antipolar Pbca phase of ZrO2 with 6.25% Te substitution on the cation sublattice, zero pressure, one Zr30Te2O64 SQS
functional: HSE06 on r2SCAN+rVV10 geometries
remark: not checked against measurements
calculated bandgap energy (counting any defect levels): 4.21 eV

amorphous HfO2 with an areal OH density of 6.7 groups/nm², reaction O-Hf(NMe2)3* + H2O → O-Hf(NMe2)2(OH)* + HNMe2 (co-reactant's ligand exchange; following O-H* + Hf(NMe2)4 → O-Hf(NMe2)3* + HNMe2; the grafted Hf is bonded to one O and one OH of the surface), slab model with a 1.19 nm² lateral cell
functional: r2SCAN+rVV10
remark: one patch of a glass that a learned potential made
zero-point correction to E_a from the adsorbed state: -0.11 eV
zero-point vibrational energy (ZPVE) correction to the TS energy, relative to the separated reactants: -0.01 eV
zero-point vibrational energy (ZPVE) correction to the adsorption energy of the reactant before it reacts: 0.11 eV
ZPE(separated products) − ZPE(separated reactants): 0.08 eV

Zn-for-Mo substitution in a freestanding 2H-phase MoS2 monolayer
functional: r2SCAN+rVV10
remark: not checked against measurements
defect formation energy in the neutral charge state, with chemical potentials set by hcp Zn and bcc Mo: 5.42 eV

quartz (SiO2) (space group P3221), nitrogen–copper defect pair (N_O–Cu_i), charge +2, spin 1, about C1 symmetry, nucleus: O with 2 Si at 1.63 to 1.67 Å, 3.46 Å from the atom with the most spin
functional: r2SCAN on HSE06 geometries
atomic spin population (Voronoi partitioning): 0.027 electrons

(111)-oriented CsCl-type NiAl surface ending in a layer of Al and carrying one O adatom per simulation cell, in-plane cell area 128 Å²
functional: r2SCAN
remark: not checked against measurements
k∥-conserving fraction of electron reflection: 0.78
fraction of electrons reflected into a different band: 0.09

gaseous SiBr(NMe2)3, name: bromotris(dimethylamino)silane
functional: PBE0-D3(BJ)//ωB97X-D3(BJ)
remark: not checked against measurements; the ion is at best metastable; a dipole-bound anion wouldn't show in this basis
adiabatic electron affinity E_ea: -0.59 eV

adsorbed SiFI3 on Ni/Si-terminated NiSi(111)
functional: r2SCAN+rVV10//rev-vdW-DF2
remark: the same calculation in rev-vdW-DF2 missed its lab check on binding energies
harmonic ΔG_ads at 200 °C, 10 Pa: 0.58 eV
harmonic ΔG_ads at 300 °C, 10 Pa: 0.85 eV
harmonic ΔG_ads at 400 °C, 10 Pa: 1.11 eV

AlSb (space group F-43m), phosphorus-for-aluminum substitution (PAl), neutral charge state, defect density 1×10²⁰ cm⁻³
functional: PBEsol (partly with r2SCAN force constants) + T-matrix and Boltzmann transport
remark: the same calculation in r2SCAN missed its lab check; from a small supercell, whose images affect the defect strongly
LTC at room temperature with the defect modelled solely by its mass difference ΔM: 40.6 W/m-K
lattice thermal conductivity κ_L at room temperature including only the force-constant perturbation of the defect: 15.1 W/m-K